Calculations on the (100) surface of K2PdS2 in Immm (5.4 Å film) with r²SCAN (remark: doubtful) yield a work function of 2.71 eV. Calculations on Se substituting for B in Ti4BN2 in Cmcm (1 in 6) with HISS yield a DOS within ~0.4 eV of EF of 0.268 states/eV per atom. With optB88-vdW, we obtain for the (100) surface of Pd5Se4 in P21/c (12.9 Å film) a calculated bandgap of 0.00 eV. Calculations on a Cr substitutional on Fe (site 2 of 3) in FeGa in R3̄m (on 1 of 13 sublattice sites) with PBEsol (remark: doubtful) yield a length of lattice vector a of 12.23 angstrom, a lattice constant c of 7.606 angstrom, a mean dopant–neighbour distance over the 12 closest atoms of 2.545 angstrom and a change in cell volume per atom of 0.177 %. With HSE06+D3(BJ), we obtain for Hf2Zr2S5Te3 in Pm a DOS within ~0.4 eV of EF of 0.107 states/eV per atom. With r²SCAN, we obtain for a Ga substitutional on Ge in pyrochlore Lu₂Ge₂O₇ in Fd3̄m (on 1 of 8 sublattice sites) a substitutional energy of 1.74 eV. With HISS, we obtain for Ta₃RhCo₈ in P2/m a DOS within ~0.4 eV of EF of 0.340 states/eV per atom. Calculations on a neutral Li interstitial defect in Ba₂SrNBi in P4/mmm (30-atom simulation cell) with r²SCAN yield a maximum atomic displacement in the host lattice of 0.670 angstrom. Calculations on the (1 1 0) facet of TaCoAl₂ in P4/mmm (film thickness 12.0 Å) with HSE06 (remark: doubtful: it includes the strain energy of another functional's geometry) yield a surface energy per unit area of 1.56 J m-2. Calculations on In₂NAs in Pmc2₁ with CHGNet 0.3.0 (machine-learned potential) yield an atomic volume of 22.1 Å3/atom. Calculations on the (112̄0) facet of Pt₃Cu₄ in R3m (film thickness 5.3 Å) with HISS yield a calculated bandgap of 0.00 eV. Calculations on the (1 1 0) facet of Ir₃ZnGa₂ in P4/mmm (film thickness 8.5 Å) with TM yield a calculated bandgap of 0.00 eV. With r2SCAN+SOC, we obtain for the (1 0 0) facet of Pd₇CuP₂ in I4/mmm (film thickness 7.8 Å) a calculated bandgap of 0.00 eV. Calculations on a sheet of Nb3Br8 in P-3m1 (2 layers) with rVV10 yield a work function of 4.63 eV. With r2SCAN+rVV10, we obtain for a Cd substitutional on Ge in Hf₂Ge in I4/mcm (on 1 of 8 sublattice sites) a substitutional energy of 2.86 eV. Calculations on the (11-20) surface of Li4ZnN2 in R-3m (9.0 Å film) with rSCAN (remark: doubtful: it includes the strain energy of another functional's geometry) yield a surface energy per unit area of 0.88 J m-2. Calculations on a La substitutional on Th in Rb₂CaThSe₄ in P2/m (on 1 of 4 sublattice sites) with SevenNet-0 (machine-learned potential) yield a substitutional energy of 0.29 eV. Calculations on a (101̄0)-oriented slab of Sr₂LaAg₆ (approximately 14 Å in thickness, {11-20}-oriented in the parent hexagonal frame, gold in place of the outermost silver) with r²SCAN (remark: doubtful) yield a DOS within ~0.2 eV of EF of 0.490 states/eV per atom. With rVV10, we obtain for a 2D sheet of MnCoSe₂ in P4̄m2 (2 layers thick) (remark: doubtful) a magnetization M of 0.33 μ_B/atom. With PBEsol, we obtain for a (100)-oriented slab of SrAuP (thickness: approx. 8 Å, indexing: ordered cell) a length of lattice vector a of 4.271 angstrom, a lattice parameter b of 14.78 angstrom, an average nearest-neighbor distance of 2.616 angstrom and a geometric thickness (center to center of the outermost atoms) of 6.531 angstrom. Calculations on the (010) surface of Ag2HgSnS3Te in Cm (16.3 Å film) with r2SCAN+D3(BJ)-ATM+SOC (remark: doubtful: it includes the strain energy of another functional's geometry) yield a surface energy per unit area of 0.39 J m-2. Calculations on the (112̄0) facet of PtNi₂Si₄ in R3̄m (film thickness 5.5 Å) with HSE06 yield a calculated bandgap of 0.00 eV. Calculations on a neutral La-site vacancy in CaLa₂Si₂ in P4/mbm (30-atom supercell, referenced to the pure elements) with PBEsol yield a formation energy of 3.38 eV. Calculations on a Bi substitutional on Te (site 1 of 5) in Ge₈SSe₂Te₅ in P1 (on 1 of 10 sublattice sites) with WC yield a calculated energy gap between occupied and unoccupied states of 0.000 eV. Calculations on the (112̄0) facet of Ni₃Ag₃Sn₂ in R3̄m (film thickness 8.7 Å) with r2SCAN+rVV10 (remark: doubtful: it includes the strain energy of another functional's geometry) yield a surface energy per unit area of 1.32 J m-2. Calculations on a neutral Co antisite on the Fe site (next to 3 Co, 7 Fe and 4 Ge) in Fe₄CoGe₂ in R3̄m (28-atom simulation cell) with HSE06 (remark: doubtful: the run may have ended in a false, metastable or unconverged electronic or spin state) yield a DOS within ~0.4 eV of EF of 0.304 states/eV per atom, a DOS spin polarization near EF of -32.37 % and a total spin moment ms of the cell of 49.36 μB. Calculations on a neutral As-on-Pd antisite (site 3 of 3) in La2Pd4As3Te in P-4m2 (30-atom cell) with r²SCAN yield a DOS within ~0.4 eV of EF of 0.437 states/eV per atom. With r2SCAN+SOC, we obtain for a neutral Au-on-La antisite in La2AgAu3Sn4 in P-4m2 (30-atom cell, from the pure elements) (remark: doubtful: it includes the strain energy of another functional's geometry) a formation energy of 4.04 eV. With HSE12s, we obtain for Pb₅GeSe₆ in P6̄2m (remark: doubtful: the gap is so narrow that the bands may be inverted) a mh* (harmonic average over directions) of 0.157 m0. Calculations on MnFeAu₄Ag₁₂ in P1̄ with HSE06 yield a DOS within ~0.4 eV of EF of 0.248 states/eV per atom, a DOS spin polarization near EF of -9.26 % and a largest atomic spin magnetic moment of 4.552 μB. Calculations on K₅HBr₄ in I4/mmm with PET-OMat-S+D3(BJ) (machine-learned potential) (remark: without LO-TO splitting) yield a top zone-centre optical mode of 589 cm-1. With WC, we obtain for the (0 0 1) facet of Ba₂SnTe₃ in C2/c (film thickness 18.1 Å) an ionization energy of 3.75 eV.